We ran r²SCAN on orthorhombic V₃GeN [Cmcm] and found that its DOS within ~0.2 eV of E_F is 0.700 states/eV per atom.

We ran PBEsol on tetragonal ordered Hf₀.₅Zr₀.₅O₂ [I4₁/a] and found that its V/N is 10.9 Å³ per atom.